Calculated properties

HSE06 ΔSCF on r2SCAN+rVV10 geometries predicts that an N atom (in C12H29N3Ta; bonded to 2 C and Ta; one of 2 alike) of the adsorbed product of the step O-H* + Ta(NtBu)(NEt2)3 → O-Ta(NtBu)(NEt2)2* + HNEt2 on hydroxyl-covered (0001) face of alpha-Al₂O₃ bearing 15.3 bridged OH groups per square nanometre (coverage = 0.73/nm2) (remark: its lab check passed, but had no case like this; the product may have lower forms) has a N 1s BE (vs. E_vac of the adsorbate-free surface, one-point calibration to experiment) of 401.42 eV.

r2SCAN+rVV10//rev-vdW-DF2 predicts that the bond-breaking step MoCl₄* → MoCl₃* + chlorine adatom on molybdenum (321) with a preadsorbed NH density of 12.6 nm⁻² (A = 1.11 nm²) (remark: the same calculation in rev-vdW-DF2 missed its lab check on clean surfaces' barriers; any barrier to entering the layer is left out) has an apparent activation barrier, referenced to the gas-phase reactant of -3.91 eV.

CCSD(T)//ωB97X-D3(BJ) predicts that the gas-phase dissociative ionization e⁻ + B(NMe2)2 → B(NMe2) + NMe2⁺ (rearranged) + 2 e⁻ (remark: not checked against measurements) has an E_th (thermochemical, 0 K) of 8.95 eV.

DFT-PBEsol gives the band of the symmetric N-C stretch of CH3 bonded to N (3 modes per cell) at the reacting site before the step O-Mo(NMe2)3* → O-MoH(NMe2)2* + MeN=CH2 (earlier: Mo(NMe2)4 binds at O-H and loses NMe2 as HNMe2) on low-cristobalite SiO₂(101) (single-silanol coverage: 4.9 nm⁻²) (simulation cell of 1.6 nm²) (remark: not checked against measurements) an I_IR per cell (E ⊥ surface) of 37 km/mol.

RPBE//rev-vdW-DF2 gives the reaction Ti(CH3CH(CH3)O)2* → Ti(CH3CH(CH3)O)* + CH3CH(CH3)O* on Si/Ti-terminated Ti5Si3(0001) (remark: this method puts whole depositions too far uphill; the program warned about an electronic state) an energy change of the surface reaction, each species adsorbed on its own of -0.18 eV.

binary-encounter-Bethe (BEB) theory on G0W0 levels//ωB97X-D3(BJ) gives gaseous La(vinyl)Cl2 (name: dichloro(vinyl)lanthanum) (remark: not checked against measurements) a total ionisation cross section σ_ion for 70 eV electrons of 18.0 Å², a total ionisation cross section σ_ion for 100 eV electrons of 17.1 Å², a total ionisation cross section σ_ion for 200 eV electrons of 13.1 Å², a total ionisation cross section σ_ion for 500 eV electrons of 7.47 Å² and a total ionisation cross section σ_ion for 1000 eV electrons of 4.47 Å².

r2SCAN ΔSCF predicts that F on C's site next to Mg on Si's site in 4H-SiC (space group P63mc) (4H polytype, charge +1, on the Si site with 4 C at 1.88 to 1.89 Å and the C site with 4 Si at 1.88 to 1.90 Å, atom: F with 3 Si at 1.88 to 2.31 Å and 1 Mg at 2.06 Å, part of the defect) (remark: such values missed their lab check, which had only other elements) has a F 1s binding energy minus that of fluorine substituting for carbon in charge state +1 of 0.42 eV, an initial-state contribution to the F 1s core-level shift relative to substitutional F on the C site in charge state +1 of 0.66 eV and a core-hole screening contribution to the F 1s binding-energy shift with respect to substitutional F_C with charge +1 of -0.24 eV.

rev-vdW-DF2//r2SCAN+rVV10 predicts that the etch reaction 1/2 Y2O3(s) + 3 HCl(g) + 2 THF(g) → YCl3(THF)2(g) + 1.5 H2O(g) of Y₂O₃ bulk phase (space group Ia-3) (remark: only r2SCAN+rVV10 has a lab check's verdict) has an overall reaction energy per removed atom of -1.45 eV.

r2SCAN + T-matrix and Boltzmann transport predicts that Sb on Mg's site in MgO (space group Fm-3m) (charge -1, no free-carrier scattering, 1e20 defects/cm³) (remark: this method missed its lab check on dopants that give free carriers; may not be converged in the phonon mesh) has a lattice thermal conductivity κ_L at 300 K in the mass-only approximation for defect scattering of 43.5 W/m-K.

HSE06 on r2SCAN geometries predicts that an In atom (bonded to 5 O; 3.83 Å from the defect) at an O vacancy (charge 0; the missing O was bonded to 1 In and 2 Zn; nearest metals Zn at 1.6 Å, Zn at 1.6 Å, In at 1.8 Å, In at 3.1 Å and In at 3.6 Å) in amorphous In-Zn-O with In:Zn = 5:1 (remark: such values missed their lab check, which had only other elements; a learned potential made the glass; the sign means little, as η is near 1) has a ¹¹⁵In nuclear quadrupole coupling constant (C_Q) of 159 MHz.

RPBE ΔSCF on r2SCAN+rVV10 geometries gives an O atom (bonded to H and C, and to Rh of the surface) of intact adsorbed tBuOH on clean Rh(111) (coverage = 1.01/nm2) (remark: not checked against measurements) a core-level O 1s binding-energy shift (relative to O bonded to H and C in gaseous tBuOH, after adding the adsorbate-free surface's work function) of -0.69 eV.

RPBE on r2SCAN geometries predicts that a vacancy of W in amorphous W64B20N16 (mean over sites) (remark: not checked against measurements; a learned potential made the glass; sites were chosen for an easy hop of the host's atom) has a vacancy migration barrier via a neighboring W atom of 0.75 eV.